First-principles data

[r²SCAN] orthorhombic BaSrPt4GeSb3 (I2_12_12_1, No. 24): mean distance from Sr to its 18 nearest neighbours = 3.578 Å